Calculated properties

1. In8N5As3 (Pm, No. 6): HSE06 (remark: doubtful: the step to a band edge, which was taken from another method's bands, may not hold here) theoretical band gap 0.00 eV